Crystal & System & Method & Remark & Initial-state In 1s binding-energy shift (relative to its element's mean in the defect-free film) [eV] & Initial-state In 1s binding-energy shift (relative to the same atom without the defect) [eV] \\
\hline
amorphous In-Zn oxide (In:Zn = 2:1) & In atom (bonded to 5 O; 3.64 Å from the defect) at interstitial H (charge -1; as a hydroxyl; nearest metals In at 2.4 Å, In at 2.5 Å, Zn at 2.6 Å, In at 2.7 Å and In at 2.8 Å) & r2SCAN & not checked against measurements; a learned potential made the glass; it may ionize in a larger cell; metals trap two of the electrons, and in HSE06 such forms are almost never as stable as charge +1; includes a lasting rearrangement of the glass; without the cell's charged background, about 0.2 eV higher per unit of positive charge; with the core hole its sign may differ & -0.50 & 0.00 \\
amorphous In-Ga-Zn oxide (In:Ga:Zn = 1:4:1) & In atom (bonded to 5 O; to 6 O without the defect; 2.33 Å from the defect) at an O vacancy (charge 0; the missing O was bonded to 1 In, 2 Ga and 1 Zn; nearest metals Ga at 1.5 Å, Zn at 1.7 Å, Ga at 2.3 Å, In at 2.3 Å and Ga at 3.5 Å) & r2SCAN & not checked against measurements; a learned potential made the glass; with the core hole its sign may differ & 0.66 & 0.23 \\
a-InGaZnO (In:Ga:Zn = 5:1:6) & In atom (bonded to 6 O; 3.24 Å from the defect) at interstitial H (charge -1; as a hydroxyl; nearest metals Zn at 2.3 Å, In at 2.5 Å, Ga at 2.8 Å, In at 3.0 Å and Zn at 3.2 Å) & r2SCAN & not checked against measurements; a learned potential made the glass; it may ionize in a larger cell; metals trap two of the electrons, and in HSE06 such forms are almost never as stable as charge +1; includes a lasting rearrangement of the glass; without the cell's charged background, about 0.2 eV higher per unit of positive charge; with the core hole its sign may differ & -0.47 & -0.13 \\
a-InGaZnO (In:Ga:Zn = 4:1:1) & In atom (bonded to 6 O; 3.69 Å from the defect) at an O vacancy holding one H (charge +1; as H on metal; the missing O was bonded to 3 In; nearest metals In at 2.1 Å, In at 2.2 Å, In at 2.9 Å, In at 3.7 Å and In at 3.7 Å) & r2SCAN & not checked against measurements; a learned potential made the glass; without the cell's charged background, about 0.2 eV higher per unit of positive charge; with the core hole its sign may differ & -0.48 & 0.04 \\
a-InGaZnO (In:Ga:Zn = 10:1:1) & In atom (bonded to 5 O; to 6 O without the defect; 2.38 Å from the defect) at an O vacancy with one H 2.5 Å away (charge -1; as H on metal; the missing O was bonded to 3 In and 1 Ga; the metals nearest to the vacant site are Ga at 1.6 Å, In at 2.1 Å, In at 2.2 Å, In at 2.4 Å and In at 3.6 Å) & r2SCAN & not checked against measurements; a learned potential made the glass; the structure isn't a minimum in HSE06; metals trap two of the electrons, and in HSE06 such forms are almost never as stable as charge +1; without the cell's charged background, about 0.2 eV higher per unit of positive charge; with the core hole its sign may differ & 0.03 & 0.24 \\
amorphous In-Zn-O with In:Zn = 5:1 & In atom (bonded to 5 O; 3.68 Å from the defect) at interstitial H (charge +1; as a hydroxyl; nearest metals Zn at 2.4 Å, In at 2.6 Å, In at 2.7 Å, In at 2.8 Å and Zn at 2.8 Å) & r2SCAN & not checked against measurements; a learned potential made the glass; without the cell's charged background, about 0.2 eV higher per unit of positive charge; with the core hole its sign may differ & -0.09 & 0.04 \\
amorphous In-Ga oxide (In:Ga = 2:1) & In atom (bonded to 5 O; 3.91 Å from the defect) at interstitial H (charge -1; as H on metal; nearest metals In at 1.8 Å, In at 2.0 Å, Ga at 2.4 Å, Ga at 3.3 Å and Ga at 3.6 Å) & r2SCAN & not checked against measurements; a learned potential made the glass; usually not the lowest form at this charge; without the cell's charged background, about 0.2 eV higher per unit of positive charge; with the core hole its sign may differ & 0.30 & 0.19 \\
a-In$_{2}$O$_{3}$ & In atom (with a share of the trapped electrons; neighbours O at 2.14, 2.18, 2.19 and 2.24 Å; nearest metal In at 3.04 Å; 4.88 Å from the defect) at interstitial H (charge -1; as a hydroxyl; nearest metals In at 2.3 Å, In at 2.7 Å, In at 2.7 Å, In at 2.8 Å and In at 3.1 Å) & r2SCAN & not checked against measurements; a learned potential made the glass; it may ionize in a larger cell; metals trap two of the electrons, and in HSE06 such forms are almost never as stable as charge +1; includes a lasting rearrangement of the glass; without the cell's charged background, about 0.2 eV higher per unit of positive charge; with the core hole its sign may differ & 0.24 & 0.68 \\